DFT results

compound  space group  case  theory  result
IrNbTaTi  F-43m  -1.5% biaxial strain in the (001) plane  PBEsol+DMFT  maximum long-time d-shell magnetic moment in the paramagnetic phase 0.154 μB; max. instantaneous d moment 1.722 μB; mass enhancement m*/m 1.098
AlNiMoNb  F-43m  -  PBEsol+DMFT  maximum long-time d-shell magnetic moment in the paramagnetic phase 0.087 μB; max. instantaneous d moment 1.692 μB; mass enhancement m*/m 1.196
AlCr6Ge  Pm-3  -  PBEsol+DMFT  maximum long-time d-shell magnetic moment in the paramagnetic phase 0.198 μB; max. instantaneous d moment 1.972 μB; mass enhancement m*/m 1.289
Pd3HgO6  Cmmm  -  PBEsol+DMFT  maximum long-time d-shell magnetic moment in the paramagnetic phase 0.025 μB; max. instantaneous d moment 1.128 μB
CoVAs  P4/nmm  -  PBEsol+DMFT  maximum long-time d-shell magnetic moment in the paramagnetic phase 0.445 μB; max. instantaneous d moment 1.825 μB; mass enhancement m*/m 1.617
3R-NbS2  R3m  -  PBEsol+DMFT  maximum long-time d-shell magnetic moment in the paramagnetic phase 0.249 μB; max. instantaneous d moment 1.690 μB; mass enhancement m*/m 1.178
Ga2RhLi  Fm-3m  -  PBEsol+DMFT  maximum long-time d-shell magnetic moment in the paramagnetic phase 0.037 μB; max. instantaneous d moment 1.131 μB; mass enhancement m*/m 1.043
ordered Hf0.5Zr0.5TaV2Ge2  I4mm  -  PBEsol+DMFT  maximum long-time d-shell magnetic moment in the paramagnetic phase 0.105 μB; max. instantaneous d moment 1.823 μB; mass enhancement m*/m 1.123
Ni2CoCr  P4/mmm  on the lattice of CrCoPt2  PBEsol+DMFT  maximum long-time d-shell magnetic moment in the paramagnetic phase 4.266 μB; max. instantaneous d moment 4.367 μB
PbMnAg2S4  I-42m  -  PBEsol+DMFT  maximum long-time d-shell magnetic moment in the paramagnetic phase 3.777 μB; max. instantaneous d moment 3.947 μB
orthorhombic CrB  -  +3.6% shear strain between [100] and [010]  PBEsol+DMFT  maximum long-time d-shell magnetic moment in the paramagnetic phase 0.233 μB; max. instantaneous d moment 1.871 μB; mass enhancement m*/m 1.264
Hf2NbTe2  I4/mmm  -  PBEsol+DMFT  maximum long-time d-shell magnetic moment in the paramagnetic phase 0.100 μB; max. instantaneous d moment 1.730 μB; mass enhancement m*/m 1.060